1. B2 HfRu in Pm-3m, (110) surface, 9.1 Å film: vdW-DF-cx mean density of states in a window of roughly ±0.2 eV centred on E_F 0.627 states/eV per atom